Computed values

Σ3 [1-10] tilt ATGB in fcc Rh with (7 7 -11) and (-5 -5 13) terminating planes
functional: r2SCAN
remark: not checked against measurements
Griffith work of fracture to the crystal's plain, relaxed surfaces: 4.04 J m-2
perfect-crystal cleavage energy for the planes of the boundary: 5.20 J m-2